First-principles data

- Zr$_2$S$_3$Se (P3m1, trigonal), neutral vacancy on the selenium sublattice, 24-atom cell: HSE06 (remark: doubtful: the moment doesn't fit the electron count, so bands are partly filled on this k-mesh) computed maximum gap around the Fermi energy 0.618 eV, computed HOMO-LUMO gap 0.000 eV, total magnetic moment per cell 1.5 μB, highest spin moment of any atom 0.212 μB